Simulation summary

InGaZnO4 (amorphous, low density, 4.75 g/cm³), Ga atom (neighbours O at 1.81, 1.82 and 1.84 Å; nearest metal In at 3.03 Å; 2.0 Å from the defect) at an O vacancy (charge +1; the missing O was bonded to 2 In and 1 Ga; nearest metals In at 1.8 Å, Ga at 2.0 Å, Zn at 3.0 Å, In at 3.1 Å and Ga at 3.4 Å)
functional: DFT (r2SCAN)
remark: not checked against measurements; a learned potential made the glass; this method's Ga and In couplings were 30 to 70% too small in two measured radicals; the isotropic part lacks core polarization; this form is never the stable one in HSE06
⁶⁹Ga isotropic hyperfine coupling constant: 734 MHz
principal hyperfine parameter A_ii(⁶⁹Ga), smallest by absolute value: 681 MHz
⁶⁹Ga hyperfine principal value (intermediate in magnitude): 682 MHz
gallium-69 principal hyperfine parameter A of largest magnitude: 839 MHz